Calculated properties

orthorhombic Ge₂O₈SiSn (Pmmm, no. 47), +1.5% (001) biaxial strain
functional: PBE
min. optical phonon freq. at Γ (imag. as negative): 104.6 1/cm

tetragonal AlN₄Sc₂Y (P4/mmm, no. 123)
functional: MACE-MPA-0 (machine-learned potential)
min. optical phonon freq. at Γ (imag. as negative): -279.6 1/cm

orthorhombic FeLa₂O₆Ti (Amm2, no. 38)
functional: MACE-MPA-0 (machine-learned potential)
min. optical phonon freq. at Γ (imag. as negative): 31.11 1/cm

trigonal HgS₂Zn (P3m1, no. 156), in the unit cell of HgZnSe₂
functional: PBEsol
min. optical phonon freq. at Γ (imag. as negative): 44.38 1/cm

trigonal AsGa₂P (P3m1, no. 156)
functional: PET-OMAD-S+D3(BJ) (machine-learned potential)
min. optical phonon freq. at Γ (imag. as negative): 56.62 1/cm

MoSSe, 2D slab, +3% in-plane biaxial strain
functional: r2SCAN
min. optical phonon freq. at Γ (imag. as negative): 200.0 1/cm

germanium selenide, 2D slab, -1.5% in-plane biaxial strain
functional: AM05
min. optical phonon freq. at Γ (imag. as negative): 78.11 1/cm

tetragonal Al₃As₄In (P4̄m2, no. 115), in the unit cell of GaAl₃As₄
functional: PBE
min. optical phonon freq. at Γ (imag. as negative): 51.17 1/cm

TiO2 (P42/nmc), on the lattice of ZrO2
functional: PBEsol
min. optical phonon freq. at Γ (imag. as negative): -142.3 1/cm
ε∞ (isotropic average): 8.855
zero-frequency electronic refractive index (directional average): 2.976
double refraction (ne − no): -0.604
measured: unstrained TiO2 (anatase, I41/amd): refractive index 2.49 (visible); unstrained TiO2 (phase not stated): size of the birefringence 0.287 (single crystal); unstrained TiO2 (rutile, P42/mnm): electronic permittivity 7

Ti2SiGe (Pmmm)
functional: PBEsol
min. optical phonon freq. at Γ (imag. as negative): 90.92 1/cm

rhombohedral AuCuLi₄Sb₂ (R3m, no. 160)
functional: optB88-vdW
min. optical phonon freq. at Γ (imag. as negative): 23.37 1/cm

cubic Ru₃Ta (Pm3̄m, no. 221)
functional: PBE
min. optical phonon freq. at Γ (imag. as negative): 116.8 1/cm

WMoO6 (P21)
functional: SevenNet-l3i5 (machine-learned potential)
min. optical phonon freq. at Γ (imag. as negative): 35.59 1/cm

tetragonal CNZr₂ (P4/mmm, no. 123)
functional: vdW-DF-cx
min. optical phonon freq. at Γ (imag. as negative): 218.6 1/cm

trigonal Mg₄SSeTe₂ (P3m1, no. 156)
functional: PBE
min. optical phonon freq. at Γ (imag. as negative): 31.67 1/cm
ε∞ (isotropic average): 5.040
zero-frequency electronic refractive index (directional average): 2.245

orthorhombic AuPdSn₈ (C222, no. 21)
functional: PET-MAD-S 1.6 (machine-learned potential)
min. optical phonon freq. at Γ (imag. as negative): 42.85 1/cm